Computed values

- In dangling bond with two As and one O back bonds near the interface between Al2O3 and In-terminated InAs(001), 0.5 Å into InAs from its cation-terminated (001) underside, which forms interface 2 with Al2O3: TASK (remark: one site in one model; one charge is only metastable; a charge may be bound only by the small cell; the same calculation in HSE06 failed its lab check on Si and SiC) (0/-1) charge transition level above the VBM of InAs 1.60 eV
- H interstitial in the interfacial region of HfO2 on In-terminated (001) InAs, 1.3 Å into the InAs from interface 1, the upper cation-terminated (001) face of InAs against HfO2, bonded to 1 O at charge +1, bonded to 1 O at charge -1: HISS (remark: one site in one model; one charge is only metastable; its depth differs with its charge; the same calculation in HSE06 missed its lab check) (+1/0) charge transition level above the VBM of InAs 2.71 eV